crystal	space group	case	method	remark	result
alpha-quartz silica	P3_221	Pt-for-Si substitution, energetically preferred configuration in each charge state	DD-r2SCAN	a doubtful state; depends on the cell's size; not checked against measurements	relaxation volume ΔV_rel of the -1 charge state, Fermi energy at the valence band edge 39.2 Å3; relaxation volume at charge -1, Fermi level at the bottom of the conduction band 18.5 Å3
the gas-phase ion-pair formation e⁻ + C2H3F → C2H3⁺ + F⁻ + e⁻	-	parent molecule: fluoroethylene	r2SCAN-D4//ωB97X-D3(BJ)	not checked against measurements	minimum energy thermochemically required for the reaction at 0 K 10.65 eV